Relaxed structures from a DFT study of interstitial O near the interface of amorphous Al2O3 on amorphous SiO2

They can include metastable forms and reference structures, such as a clean host or a free molecule. Learned potentials proposed many of the starting structures, and made any amorphous part.

A periodic cell (Al52O149Si35), relaxed in r2SCAN:
236
Lattice="11 0 0 0 11 0 0 0 24.3453" pbc="T T T"
Al 5.371 1.033 0.105
Al 2.498 2.934 0.105
O 2.917 6.353 0.166
Si 7.128 7.418 0.221
O 1.04 1.984 0.33
O 4.216 8.742 0.321
Si 8.925 5.179 0.408
O 4.048 2.144 0.475
Al 6.028 4.805 0.539
O 2.389 10.323 0.553
Al 0.879 0.246 0.71
Al 10.52 2.835 0.836
O 7.68 4.366 1.129
O 6.064 6.54 1.14
O 9.451 1.552 1.155
Al 9.864 7.782 1.155
O 8.102 8.319 1.205
O 9.566 6.073 1.643
O 1.878 8.017 1.615
Al 3.856 10.065 1.554
O 5.173 0.223 1.71
O 2.646 3.731 1.732
Al 2.391 6.342 1.895
O 5.457 4.054 1.998
Al 4.166 2.938 2.148
O 10.92 3.572 2.393
Al 8.523 1.264 2.548
O 10.534 8.594 2.495
O 0.648 10.908 2.461
Al 7.458 9.086 2.809
Al 1.322 9.243 2.773
O 7.52 10.83 2.772
O 1.196 5.574 2.935
Al 5.419 6.775 2.877
Al 7.129 4.104 2.975
Al 10.317 5.174 3.008
O 5.86 8.441 2.95
O 7.109 2.268 3.097
O 3.108 9.914 3.124
Al 1.531 3.716 3.162
O 3.673 6.471 3.157
Al 5.941 0.867 3.258
O 4.43 2.009 3.619
O 8.755 4.417 3.676
O 1.685 2.032 3.846
Al 0.357 0.912 3.886
O 9.624 1.363 3.94
O 6.27 5.55 3.87
O 8.444 8.361 4.066
Al 10.273 8.023 4.183
O 1.101 8.498 4.339
O 2.753 4.104 4.415
O 10.19 6.292 4.367
Al 2.951 5.807 4.75
Al 3.855 10.295 4.668
O 5.553 10.81 4.66
Al 3.159 2.371 4.974
Al 9.403 2.396 5.365
O 10.868 3.339 5.41
Al 9.094 5.195 5.362
O 0.322 10.983 5.423
O 3.022 0.571 5.586
O 3.49 8.841 5.62
Al 6.101 5.867 5.7
Al 7.75 8.111 5.71
O 4.304 5.712 5.829
O 7.825 6.274 5.889
Al 1.758 8.387 5.939
O 8.327 3.615 6.026
O 10.379 8.81 5.951
O 1.907 6.636 6.128
O 5.996 7.697 6.08
O 7.998 9.981 6.062
Al 6.52 10.971 6.209
Al 9.692 10.535 6.392
O 9.419 7.86 6.466
Al 1.633 0.198 6.589
O 6.552 1.608 6.599
O 9.504 1.277 6.712
O 3.468 2.97 6.69
O 10.184 5.401 6.82
Al 4.667 8.517 6.878
O 6.016 4.527 6.977
Al 7.068 3.13 7.13
Al 10.942 3.876 7.058
Al 4.272 4.543 7.27
O 5.624 9.936 7.261
O 1.681 9.562 7.365
O 1.248 1.468 7.727
O 1.502 4.239 7.714
Al 1.806 5.956 7.822
Al 9.754 6.714 7.896
O 10.044 10.49 8.174
Al 2.484 2.816 8.28
O 3.498 5.875 8.35
Al 10.491 1.287 8.363
O 10.087 3.065 8.42
O 0.434 6.898 8.539
O 3.975 8.741 8.529
O 8.59 5.602 8.844
O 8.827 8.016 8.815
O 7.291 3.236 8.95
O 4.196 3.61 8.989
Al 2.413 9.39 9.021
Al 5.693 9.575 9.012
Al 8.929 9.68 9.277
O 7.308 10.351 9.346
Al 8.912 3.943 9.409
Al 7.673 6.947 9.534
O 5.041 0.098 9.72
O 6.176 7.897 9.697
Al 5.777 3.624 9.841
O 1.898 2.72 9.97
O 2.417 10.854 9.989
O 10.829 1.014 10.201
Al 3.679 5.327 10.151
O 1.755 5.434 10.248
Al 0.687 6.856 10.318
O 1.883 8.208 10.319
O 5.587 5.273 10.408
Al 6.657 0.628 10.513
Al 1.569 1.227 10.842
O 8.283 1.238 10.903
O 9.759 4.122 10.931
O 9.515 9.873 10.883
O 5.883 2.396 11.127
Al 4.017 10.821 11.123
Si 9.635 0.421 11.229
O 3.978 6.851 11.166
O 10.306 7.204 11.245
Al 1.505 3.935 11.32
O 7.729 6.687 11.251
Al 5.815 6.95 11.301
Si 2.911 7.981 11.641
O 3.313 4.122 11.718
O 3.671 9.319 11.904
O 5.806 10.903 11.952
O 3.084 0.983 12.079
O 0.925 2.342 12.23
O 7.574 3.968 12.248
Si 9.038 7.045 12.209
Si 9.154 4.272 12.431
Si 6.412 2.956 12.616
O 0.885 4.918 12.658
O 10.141 0.626 12.75
O 1.956 7.359 12.768
O 5.982 7.773 12.851
O 9.247 5.724 13.114
O 8.576 8.245 13.179
Si 3.693 4.018 13.313
Si 10.764 2 13.352
O 5.301 3.865 13.366
Si 6.084 0.238 13.513
O 6.845 1.684 13.522
O 9.704 3.181 13.455
Si 1.627 5.973 13.59
Si 3.23 1.098 13.715
Si 7.081 8.417 13.832
O 3.103 2.68 14.04
O 3.065 5.313 14.067
O 4.642 0.487 14.198
O 6.893 10.021 14.15
O 2.111 0.192 14.437
O 0.678 6.431 14.792
O 0.153 1.744 14.889
O 7.07 7.727 15.293
Si 1.068 0.627 15.601
Si 10.973 6.532 16.22
O 0.233 10.386 16.16
O 9.783 5.451 16.436
O 10.334 8.003 16.459
O 1.887 1.293 16.8
Si 6.865 7.842 16.88
O 5.393 7.267 17.226
O 1.125 6.279 17.314
O 7.066 9.419 17.343
Si 10.676 9.354 17.271
O 8.153 1.188 17.61
O 7.796 6.739 17.612
O 1.705 3.73 17.652
Si 8.838 5.522 17.759
O 8.188 4.019 17.943
O 3.18 8.283 17.877
Si 1.884 2.206 18.111
O 9.431 9.978 18.065
Si 7.952 10.594 18.095
Si 1.86 5.217 18.259
O 3.42 5.664 18.279
Si 4.21 7.091 18.274
O 0.714 9.018 18.447
Si 8.01 2.529 18.586
O 3.302 2.017 18.874
O 9.766 6.036 18.99
Si 2.219 8.991 18.957
O 0.748 1.67 19.165
O 6.519 2.303 19.218
O 2.703 10.494 19.184
O 7.287 10.789 19.575
O 1.125 5.184 19.713
O 9.057 2.451 19.849
O 4.726 7.282 19.817
Si 3.34 0.769 19.911
Si 6.34 0.982 20.161
O 4.842 0.429 20.267
Si 10.69 5.717 20.278
O 2.346 8.127 20.323
Si 0.786 1.372 20.776
Si 3.679 7.542 21.035
O 9.736 4.711 21.106
O 2.359 1.145 21.17
Si 9.617 3.134 21.224
O 10.89 0.13 21.264
O 0.028 6.847 21.343
O 0.131 2.633 21.532
O 6.655 1.413 21.656
O 3.395 6.217 21.896
O 4.309 8.663 22.019
O 9.912 8.961 22.113
O 8.658 2.791 22.473
Si 10.07 10.502 22.529
Si 0.032 7.874 22.57
O 8.619 0.173 22.757
Si 7.735 1.516 22.835
O 1.533 8.389 22.876
O 2.511 4.085 23.207
Si 3.46 5.374 23.27
Si 5.084 9.174 23.309
O 5.178 10.745 23.342
O 6.479 8.36 23.465
O 4.992 4.908 23.551
O 8.02 6.24 23.862
O 10.831 10.52 23.938
O 10.522 7.328 24.005
O 6.891 1.784 24.184
O 10.04 4.209 24.212
Al 2.419 8.431 24.33

A periodic cell (Al52O149Si35, charge -1, net moment 1 μB), relaxed in r2SCAN:
236
Lattice="11 0 0 0 11 0 0 0 24.3453" pbc="T T T"
Al 2.356 8.735 0.009
Al 5.349 0.99 0.136
Al 2.533 2.897 0.053
O 2.882 6.202 0.149
Si 7.185 7.484 0.133
O 4.182 8.685 0.232
O 1.038 1.989 0.293
Si 8.933 5.232 0.401
O 4.118 2.2 0.476
Al 6.007 4.856 0.516
O 2.528 10.42 0.623
Al 0.979 0.268 0.758
Al 10.525 2.872 0.8
O 9.428 1.611 1.125
O 7.662 4.42 1.084
O 6.129 6.604 1.06
O 8.109 8.41 1.147
Al 9.872 7.826 1.242
O 1.848 8.101 1.599
O 5.182 0.198 1.727
O 2.599 3.695 1.651
O 9.522 6.112 1.666
Al 2.339 6.404 1.782
Al 4.121 9.789 1.754
O 5.423 4.201 2.019
Al 4.152 3.037 2.147
O 10.895 3.626 2.359
Al 8.478 1.398 2.522
O 0.675 10.935 2.487
O 10.515 8.63 2.604
O 5.64 8.661 2.595
Al 5.436 6.888 2.732
Al 7.351 9.218 2.704
O 7.504 10.945 2.769
O 1.207 5.604 2.87
O 3.72 6.536 2.942
Al 1.296 9.242 2.911
Al 7.107 4.22 2.973
Al 10.3 5.215 3.027
O 7.051 2.377 3.066
Al 1.53 3.765 3.089
O 3.096 9.827 3.198
Al 5.902 0.933 3.26
O 4.417 2.026 3.557
O 8.721 4.478 3.699
Al 0.283 0.99 3.845
O 6.309 5.782 3.831
O 9.594 1.56 3.892
O 1.589 2.146 3.908
O 8.201 8.409 3.961
O 2.954 4.099 4.173
O 10.158 6.382 4.329
Al 10.148 8.127 4.318
Al 3.122 5.799 4.479
O 0.958 8.65 4.566
O 5.486 10.849 4.65
Al 3.794 10.303 4.741
Al 3.181 2.42 4.907
Al 9.388 2.588 5.338
O 0.194 0.07 5.354
O 10.791 3.647 5.397
Al 9.123 5.345 5.399
O 1.883 6.625 5.429
O 2.986 0.672 5.521
O 4.319 5.852 5.726
Al 6.171 6.104 5.698
Al 7.855 8.355 5.739
O 3.486 8.853 5.704
O 7.924 6.523 5.912
O 9.723 8.711 5.963
O 8.33 3.792 6.085
Al 1.774 8.326 6.14
O 7.84 10.19 6.074
Al 6.372 0.128 6.239
O 6.042 7.874 6.186
Al 9.61 10.549 6.317
Al 1.541 0.355 6.471
O 6.421 1.8 6.491
O 9.453 1.394 6.625
O 3.488 3.105 6.617
O 10.229 5.697 6.835
O 6.04 4.716 6.907
Al 4.649 8.615 6.972
Al 7.015 3.269 7.1
Al 10.986 4.141 7.06
Al 4.295 4.695 7.182
O 1.658 9.85 7.251
O 5.463 10.142 7.337
O 1.179 1.68 7.569
O 1.579 4.422 7.696
O 1.667 7.611 7.789
O 9.99 10.615 8.089
Al 10.424 1.437 8.206
Al 2.48 2.915 8.154
Al 9.775 6.629 8.194
O 3.697 5.98 8.307
O 10.085 3.251 8.372
Al 1.836 6.002 8.47
O 8.805 8.073 8.642
O 3.961 8.825 8.646
Al 2.188 9.09 8.82
O 7.248 3.246 8.917
O 8.423 5.635 8.866
O 4.31 3.697 9.001
Al 5.622 9.655 9.084
O 0.105 6.261 9.241
Al 8.894 9.766 9.159
O 7.263 10.411 9.266
Al 8.838 3.982 9.406
Al 7.624 7.052 9.521
O 6.152 7.973 9.762
O 2.028 2.664 9.863
Al 5.829 3.576 9.942
O 2.164 10.665 9.856
O 5.035 0.108 9.998
Al 3.984 5.411 10.012
O 10.788 1.158 10.052
O 2.149 5.346 10.151
O 5.777 5.275 10.475
O 1.877 7.978 10.5
Al 6.729 0.593 10.591
Al 1.467 1.209 10.67
O 8.309 1.416 10.691
O 9.489 10.002 10.762
Al 0.659 6.609 10.867
Al 3.618 10.674 10.874
O 9.487 4.211 10.996
Si 9.606 0.556 11.074
Al 1.77 3.903 11.203
O 4.107 6.797 11.238
O 5.925 2.386 11.296
O 7.814 6.91 11.264
Al 5.913 7.006 11.41
O 10.394 7.505 11.609
Si 3.018 7.916 11.698
O 3.777 9.284 11.848
O 3.41 3.944 11.852
O 2.808 0.821 11.956
O 6.604 10.627 12.024
O 0.92 2.523 12.091
O 0.968 5.318 12.247
Si 9.034 7.215 12.353
Si 9.037 4.362 12.532
O 10.128 0.8 12.589
O 7.482 3.989 12.632
Si 6.372 2.882 12.839
O 2.274 7.393 13.046
O 5.996 7.672 13.032
Si 10.809 2.12 13.236
O 9.17 5.825 13.177
Si 3.636 3.789 13.438
O 8.527 8.361 13.359
Si 6.237 0.089 13.489
O 9.848 3.362 13.495
Si 3.17 0.865 13.565
Si 1.659 5.988 13.591
O 4.644 0.306 13.732
O 6.853 1.599 13.703
O 5.225 3.696 13.652
O 3.034 2.403 14.041
Si 7.041 8.38 14.03
O 2.832 5.009 14.163
O 2.146 10.958 14.426
O 6.717 9.924 14.487
O 0.281 1.71 14.717
O 0.574 6.29 14.725
O 7.144 7.595 15.441
Si 1.077 0.549 15.498
O 0.108 10.409 16.074
Si 10.957 6.452 16.202
O 9.718 5.446 16.48
O 10.426 7.959 16.451
O 1.879 1.194 16.73
Si 6.852 7.745 17.006
Si 10.678 9.354 17.22
O 1.121 6.118 17.26
O 5.377 7.125 17.254
O 7.006 9.326 17.471
O 8.155 1.113 17.654
O 1.591 3.581 17.715
O 7.778 6.681 17.801
O 3.095 8.061 17.804
Si 8.846 5.479 17.854
O 8.234 3.956 18.01
O 9.404 9.878 18.043
Si 1.845 2.041 18.084
Si 7.935 10.517 18.144
O 3.405 5.478 18.249
Si 1.829 5.082 18.26
Si 4.162 6.924 18.259
O 0.776 9.152 18.375
Si 8.046 2.46 18.63
O 3.266 1.91 18.857
Si 2.267 8.926 18.877
O 2.997 10.34 19.039
O 0.734 1.392 19.103
O 9.81 5.98 19.064
O 6.559 2.266 19.271
O 7.306 10.741 19.635
O 1.152 5.148 19.739
O 4.646 7.184 19.794
Si 3.393 0.649 19.872
O 9.101 2.356 19.882
Si 6.396 0.959 20.235
O 2.302 8.119 20.284
O 4.88 0.483 20.372
Si 10.724 5.638 20.358
Si 0.782 1.204 20.732
Si 3.628 7.525 21.02
O 2.335 0.869 21.1
Si 9.713 3.012 21.248
O 9.771 4.599 21.151
O 10.785 0.096 21.324
O 0.271 2.575 21.404
O 0.061 6.733 21.467
O 6.799 1.384 21.703
O 3.347 6.214 21.888
O 4.321 8.678 21.92
O 9.949 8.882 22.189
O 8.879 2.571 22.555
Si 10.082 10.42 22.634
Si 0.088 7.819 22.651
Si 7.814 1.407 22.943
O 1.581 8.402 22.873
O 8.606 10.999 22.941
O 2.589 3.983 23.094
Si 3.456 5.328 23.238
Si 5.058 9.168 23.246
O 5.171 10.738 23.317
O 6.48 8.386 23.383
O 5.021 4.934 23.492
O 8.105 6.315 23.809
O 10.942 10.476 23.99
O 10.623 7.356 24.127
O 6.903 1.717 24.233
O 10.046 4.267 24.195

A periodic cell (Al52O149Si35, charge -2), relaxed in r2SCAN:
236
Lattice="11 0 0 0 11 0 0 0 24.3453" pbc="T T T"
Al 2.295 8.924 0.007
Al 5.336 0.978 0.146
Al 2.509 2.83 0.053
O 0.942 2.026 0.212
O 2.956 6.132 0.22
Si 7.142 7.497 0.153
O 4.134 8.803 0.278
Si 8.886 5.26 0.393
O 2.326 10.596 0.424
O 4.135 2.201 0.487
Al 5.971 4.867 0.521
Al 0.778 0.32 0.719
Al 10.484 2.912 0.784
O 9.441 1.599 1.128
O 7.627 4.431 1.078
O 6.081 6.618 1.068
Al 9.859 7.844 1.237
O 8.085 8.421 1.151
O 2.555 3.614 1.645
O 1.85 8.172 1.562
O 5.218 0.161 1.729
O 9.472 6.136 1.655
Al 2.343 6.476 1.802
Al 4.336 9.652 1.903
O 5.387 4.237 2.032
Al 4.128 3.055 2.155
O 10.864 3.63 2.349
Al 8.479 1.401 2.526
O 0.639 10.971 2.479
O 5.684 8.616 2.642
O 10.512 8.641 2.591
Al 7.402 9.214 2.733
O 1.159 5.62 2.765
Al 5.417 6.819 2.775
O 7.514 10.944 2.787
Al 1.296 9.29 2.899
O 7.044 2.384 3.039
Al 7.12 4.231 2.973
Al 10.297 5.243 2.993
O 3.689 6.585 3.006
Al 1.51 3.798 3.07
O 3.131 9.852 3.163
Al 5.897 0.95 3.266
O 4.418 2.038 3.554
O 8.739 4.475 3.684
Al 0.272 1.015 3.85
O 6.385 5.774 3.817
O 9.576 1.57 3.901
O 1.566 2.18 3.917
O 8.234 8.406 3.98
O 2.932 4.138 4.148
O 10.169 6.388 4.312
Al 10.226 8.134 4.332
O 0.982 8.725 4.543
Al 3.069 5.84 4.606
O 5.481 10.847 4.643
Al 3.776 10.304 4.754
Al 3.16 2.454 4.887
O 0.173 0.119 5.367
Al 9.38 2.579 5.356
O 10.771 3.648 5.41
Al 9.165 5.33 5.386
O 2.981 0.695 5.493
O 4.458 5.77 5.641
O 1.911 6.526 5.627
Al 6.233 6.078 5.713
O 3.517 8.828 5.683
Al 7.894 8.341 5.751
O 7.969 6.512 5.912
O 9.751 8.71 5.976
O 8.313 3.788 6.066
Al 1.784 8.208 6.105
O 7.853 10.183 6.08
Al 6.38 0.118 6.232
O 6.083 7.852 6.226
Al 9.626 10.548 6.322
Al 1.546 0.358 6.454
O 6.423 1.79 6.497
O 3.502 3.118 6.602
O 9.429 1.395 6.651
O 10.237 5.69 6.843
O 6.09 4.727 6.989
Al 4.66 8.593 6.967
Al 7.027 3.256 7.115
Al 0.001 4.142 7.064
Al 4.327 4.71 7.123
O 1.719 9.859 7.207
O 5.468 10.134 7.329
O 1.192 1.678 7.57
O 1.578 4.393 7.722
O 1.579 7.678 7.88
Al 2.502 2.92 8.146
O 10.01 10.612 8.096
Al 10.437 1.439 8.202
O 3.709 6.021 8.216
Al 9.795 6.627 8.198
O 10.089 3.248 8.375
Al 1.84 6.02 8.381
O 8.818 8.07 8.651
O 3.967 8.828 8.652
Al 2.186 9.127 8.787
O 7.261 3.221 8.937
O 8.429 5.634 8.865
O 4.317 3.735 8.995
Al 5.627 9.66 9.072
Al 8.906 9.765 9.157
O 0.098 6.2 9.256
O 7.273 10.417 9.267
Al 8.845 3.985 9.401
Al 7.63 7.045 9.515
O 6.168 7.985 9.763
O 2.062 2.658 9.862
Al 5.831 3.595 9.938
Al 4.016 5.48 9.919
O 2.166 10.673 9.858
O 5.039 0.113 9.996
O 10.794 1.164 10.056
O 2.202 5.365 10.107
O 5.797 5.306 10.442
Al 6.735 0.591 10.593
O 1.875 7.992 10.561
Al 1.477 1.219 10.669
O 8.312 1.405 10.736
Al 0.681 6.621 10.845
O 9.497 9.999 10.765
Al 3.623 10.665 10.869
O 9.454 4.192 11.006
Si 9.621 0.552 11.079
Al 1.818 3.926 11.171
O 4.126 6.815 11.215
O 5.926 2.406 11.303
O 7.824 6.918 11.266
Al 5.925 7.021 11.402
O 10.407 7.496 11.616
Si 3.036 7.917 11.719
O 3.417 3.915 11.886
O 3.793 9.291 11.866
O 2.816 0.811 11.965
O 6.585 10.62 12.024
O 0.935 2.546 12.081
O 1.013 5.34 12.226
Si 9.047 7.206 12.353
Si 9.025 4.351 12.541
O 10.168 0.791 12.588
O 7.468 3.999 12.683
Si 6.362 2.88 12.852
O 6.003 7.669 13.035
O 2.354 7.381 13.099
Si 10.831 2.127 13.223
O 9.179 5.816 13.179
O 8.538 8.339 13.381
Si 6.233 0.08 13.492
O 9.848 3.35 13.495
Si 3.624 3.756 13.464
Si 3.169 0.838 13.573
Si 1.687 5.984 13.59
O 6.85 1.589 13.703
O 5.213 3.666 13.692
O 4.644 0.284 13.765
Si 7.046 8.373 14.036
O 3.027 2.368 14.073
O 2.817 4.972 14.194
O 2.137 10.928 14.427
O 6.735 9.921 14.489
O 0.296 1.714 14.711
O 0.584 6.29 14.714
Si 1.072 0.541 15.489
O 7.113 7.596 15.458
O 0.087 10.415 16.075
Si 10.973 6.445 16.192
O 9.727 5.447 16.474
O 10.446 7.953 16.453
O 1.878 1.173 16.726
Si 6.846 7.742 17.026
Si 10.678 9.352 17.22
O 1.13 6.092 17.254
O 5.383 7.113 17.317
O 6.999 9.323 17.496
O 8.17 1.103 17.64
O 1.578 3.556 17.723
Si 8.859 5.477 17.849
O 7.795 6.682 17.802
O 3.082 8.024 17.83
O 8.245 3.953 17.991
O 9.4 9.86 18.049
Si 1.832 2.013 18.083
Si 7.938 10.517 18.154
Si 1.826 5.057 18.265
O 3.405 5.449 18.269
Si 4.154 6.9 18.304
O 0.779 9.159 18.373
Si 8.045 2.457 18.607
O 3.251 1.889 18.859
Si 2.261 8.908 18.891
O 3.014 10.311 19.036
O 0.724 1.345 19.093
O 9.816 5.966 19.068
O 6.539 2.27 19.206
O 7.312 10.771 19.643
O 1.147 5.127 19.741
O 4.608 7.167 19.846
Si 3.387 0.626 19.87
O 9.079 2.346 19.874
Si 6.382 0.994 20.214
O 2.271 8.115 20.304
O 4.88 0.478 20.355
Si 10.722 5.615 20.368
Si 0.77 1.175 20.728
O 2.321 0.828 21.091
O 9.755 4.575 21.146
Si 3.58 7.512 21.071
Si 9.714 2.986 21.241
O 10.756 0.097 21.34
O 0.281 2.572 21.357
O 0.069 6.699 21.48
O 6.758 1.512 21.661
O 3.298 6.2 21.931
O 4.263 8.675 21.966
O 9.934 8.849 22.118
O 8.919 2.499 22.554
Si 0.072 7.809 22.648
Si 9.982 10.383 22.595
O 8.476 10.939 22.789
Si 7.774 1.393 22.901
O 1.555 8.397 22.896
O 2.607 3.942 23.108
Si 3.461 5.293 23.272
Si 5.017 9.21 23.266
O 5.168 10.776 23.269
O 6.425 8.409 23.419
O 5.045 4.918 23.455
O 8.047 6.334 23.803
O 10.713 10.446 24.018
O 10.566 7.355 24.106
O 6.906 1.682 24.218
O 9.983 4.291 24.17

A periodic cell (Al52O149Si35, net moment 2 μB), relaxed in r2SCAN:
236
Lattice="11 0 0 0 11 0 0 0 24.3453" pbc="T T T"
Al 2.386 8.583 0.014
Al 5.345 0.977 0.127
Al 2.524 2.9 0.068
O 2.85 6.269 0.131
Si 7.188 7.458 0.136
O 4.212 8.644 0.246
O 1.058 1.961 0.324
Si 8.94 5.202 0.402
O 4.104 2.183 0.474
Al 6.012 4.836 0.518
O 2.525 10.326 0.619
Al 0.999 0.219 0.731
Al 10.53 2.836 0.8
O 9.418 1.59 1.115
O 7.667 4.393 1.094
O 6.135 6.579 1.072
Al 9.87 7.8 1.247
O 8.109 8.38 1.157
O 1.853 8.046 1.636
O 5.16 0.187 1.725
O 2.615 3.71 1.675
O 9.527 6.082 1.671
Al 4.061 9.805 1.709
Al 2.339 6.348 1.801
O 5.431 4.172 2.026
Al 4.163 3.005 2.136
O 10.896 3.592 2.366
Al 8.47 1.363 2.505
O 0.675 10.895 2.466
O 5.646 8.629 2.634
O 10.515 8.602 2.613
Al 5.435 6.867 2.738
Al 7.346 9.186 2.703
O 7.491 10.916 2.761
O 1.204 5.565 2.898
Al 1.294 9.21 2.903
Al 7.106 4.186 2.965
Al 10.306 5.186 3.026
O 3.724 6.475 2.96
O 7.051 2.346 3.076
Al 1.523 3.727 3.111
Al 5.902 0.905 3.245
O 3.087 9.818 3.192
O 4.407 2.006 3.563
O 8.718 4.439 3.716
Al 0.28 0.941 3.822
O 9.595 1.52 3.874
O 1.595 2.088 3.891
O 6.299 5.756 3.855
O 8.212 8.397 3.971
O 2.916 4.06 4.245
O 10.136 6.366 4.318
Al 10.141 8.11 4.322
Al 3.106 5.763 4.494
O 0.965 8.625 4.576
Al 3.799 10.296 4.715
O 5.484 10.857 4.66
Al 3.158 2.362 4.901
O 0.181 0.021 5.342
Al 9.399 2.583 5.289
O 10.827 3.613 5.361
Al 9.094 5.352 5.376
O 1.845 6.599 5.405
O 2.965 0.624 5.545
Al 6.16 6.096 5.699
Al 7.848 8.35 5.738
O 3.499 8.859 5.697
O 4.287 5.834 5.78
O 7.912 6.516 5.941
O 9.717 8.679 5.986
O 8.385 3.792 6.106
Al 1.823 8.273 6.121
O 7.838 10.184 6.062
Al 6.384 0.141 6.232
O 6.034 7.868 6.181
Al 9.601 10.537 6.302
Al 1.515 0.261 6.476
O 6.438 1.804 6.528
O 9.451 1.394 6.596
O 3.479 3.036 6.66
O 10.22 5.697 6.815
O 6.054 4.676 6.885
Al 10.944 4.133 7.011
Al 4.673 8.657 6.955
Al 7.071 3.263 7.107
Al 4.32 4.598 7.131
O 1.599 9.744 7.277
O 5.481 10.165 7.342
O 1.152 1.608 7.557
O 1.541 4.396 7.668
O 1.968 7.503 7.765
Al 2.365 2.857 8.098
Al 9.727 6.664 8.136
O 9.983 10.617 8.074
Al 10.397 1.425 8.188
O 10.101 3.248 8.363
O 3.747 5.799 8.416
Al 1.779 5.937 8.482
O 8.774 8.096 8.636
O 4.02 8.809 8.647
Al 2.251 9.058 8.839
O 7.292 3.296 8.926
O 8.436 5.66 8.897
O 4.33 3.785 9.041
Al 5.652 9.669 9.088
O 0.11 6.396 9.167
Al 8.898 9.782 9.157
O 7.278 10.439 9.259
Al 8.894 4.007 9.42
Al 7.639 7.081 9.566
O 2.028 2.685 9.842
O 6.162 7.996 9.806
O 2.209 10.673 9.826
O 5.057 0.126 9.99
O 10.805 1.158 10.04
Al 5.91 3.662 9.956
O 2.067 5.362 10.155
Al 3.918 5.312 10.316
O 1.881 8.009 10.491
Al 6.748 0.631 10.572
Al 1.486 1.206 10.643
O 5.754 5.301 10.584
O 8.335 1.456 10.659
Al 0.635 6.65 10.845
O 9.49 10.022 10.759
Al 3.647 10.704 10.87
O 9.62 4.266 10.981
Si 9.615 0.575 11.068
Al 1.68 3.914 11.207
O 5.93 2.417 11.255
O 4.072 6.821 11.32
O 7.807 6.919 11.302
Al 5.905 7.056 11.447
O 10.372 7.529 11.591
Si 2.987 7.967 11.731
O 3.4 4.061 11.767
O 2.825 0.862 11.924
O 3.774 9.319 11.855
O 6.644 10.686 12.018
O 0.924 2.526 12.089
O 0.955 5.352 12.254
Si 9.032 7.241 12.377
O 7.547 3.993 12.495
Si 9.101 4.394 12.51
O 10.123 0.817 12.585
Si 6.411 2.931 12.786
O 5.993 7.747 13.05
O 2.196 7.468 13.054
Si 10.812 2.123 13.246
O 9.19 5.844 13.186
Si 3.673 3.881 13.377
O 8.535 8.391 13.377
Si 6.266 0.149 13.481
Si 3.195 0.928 13.535
O 9.867 3.38 13.49
O 5.265 3.808 13.539
Si 1.637 6.037 13.598
O 4.67 0.373 13.693
O 6.866 1.671 13.685
O 3.076 2.49 13.948
O 2.873 5.092 14.099
Si 7.048 8.437 14.053
O 2.183 0.031 14.406
O 6.742 9.992 14.487
O 0.292 1.722 14.72
O 0.568 6.277 14.747
Si 1.105 0.569 15.503
O 7.14 7.646 15.454
O 0.161 10.403 16.059
Si 10.939 6.462 16.224
O 10.414 7.975 16.436
O 9.699 5.458 16.489
O 1.902 1.224 16.727
Si 6.843 7.772 17.023
O 5.37 7.141 17.248
Si 10.681 9.367 17.209
O 1.105 6.136 17.278
O 6.992 9.35 17.489
O 8.127 1.141 17.649
O 1.592 3.598 17.708
O 7.772 6.706 17.808
O 3.087 8.075 17.803
Si 8.826 5.491 17.866
O 8.201 3.976 18.016
O 9.402 9.921 18
Si 1.849 2.062 18.091
Si 7.93 10.545 18.145
O 3.398 5.492 18.244
Si 1.823 5.094 18.268
Si 4.155 6.938 18.255
O 0.756 9.141 18.379
Si 8.019 2.479 18.637
O 3.265 1.926 18.87
Si 2.253 8.933 18.877
O 2.962 10.358 19.027
O 0.728 1.412 19.096
O 9.799 5.98 19.071
O 6.536 2.278 19.285
O 7.321 10.764 19.646
O 1.146 5.147 19.746
O 4.644 7.19 19.79
Si 3.382 0.652 19.872
O 9.083 2.369 19.88
Si 6.381 0.963 20.241
O 2.3 8.128 20.285
O 4.871 0.459 20.359
Si 10.717 5.638 20.362
Si 0.767 1.198 20.723
Si 3.624 7.524 21.014
O 2.321 0.872 21.099
O 9.77 4.599 21.161
O 10.771 0.072 21.287
Si 9.696 3.014 21.25
O 0.246 2.554 21.42
O 0.053 6.735 21.466
O 6.755 1.39 21.718
O 3.34 6.207 21.879
O 4.319 8.658 21.934
O 9.928 8.873 22.197
O 8.844 2.587 22.552
Si 10.067 10.419 22.609
Si 0.074 7.816 22.652
O 8.593 0.007 22.915
Si 7.796 1.41 22.938
O 1.569 8.39 22.876
O 2.546 4.011 23.133
Si 3.433 5.345 23.24
Si 5.068 9.143 23.252
O 5.169 10.712 23.329
O 6.492 8.361 23.383
O 4.985 4.933 23.527
O 8.102 6.281 23.816
O 10.931 10.495 23.959
O 10.619 7.343 24.13
O 6.896 1.71 24.243
O 10.057 4.239 24.205
